First-principles data

According to HSE06, F on O's site next to Y on Hf's site in monoclinic HfO2 (space group P21/c) (charge -1, spin 1/2, on the O site with 3 Hf at a mean 2.08 Å, about C1 symmetry, nucleus: Hf with 7 O at 2.04 to 2.24 Å, 3.53 Å from the atom with the most spin) (remark: hardly checked against measurements for such a metal; the orbital term is left out, and may be large; the isotropic part lacks core polarization) has a principal ¹⁷⁷Hf hyperfine value (smallest in size) of 11.7 MHz, a principal ¹⁷⁷Hf hyperfine value (middle in size) of 12.6 MHz and a principal ¹⁷⁷Hf hyperfine value (largest in size) of 12.9 MHz.

According to HSE06, a defect pair of Y at the Al position and Hf at the Al position (Y_Al–Hf_Al) in 2H-aluminium nitride (charge -1, spin 1, about Cs symmetry, nucleus: Hf with 5 N at 2.08 to 2.85 Å, part of the defect and with the most spin) (remark: hardly checked against measurements for such a metal; the orbital term is left out, and may be large; the isotropic part lacks core polarization) has a principal ¹⁷⁷Hf hyperfine value (smallest in size) of 48.5 MHz, a principal ¹⁷⁷Hf hyperfine value (middle in size) of 69.6 MHz and a principal ¹⁷⁷Hf hyperfine value (largest in size) of 72.9 MHz.

At the HSE06 level, F on O's site next to Y on Hf's site in HfSiO4 (space group I41/amd) (charge -1, spin 1/2, about Cs symmetry, nucleus: Hf with 7 O at 2.10 to 2.23 Å and 1 F at 2.34 Å, 3.3 Å from the atom with the most spin) (remark: this charge is never the stable one; the isotropic part lacks core polarization) shows a principal ¹⁷⁷Hf hyperfine value (smallest in size) of 12.7 MHz, a principal ¹⁷⁷Hf hyperfine value (middle in size) of 13.3 MHz and a principal ¹⁷⁷Hf hyperfine value (largest in size) of 16.6 MHz.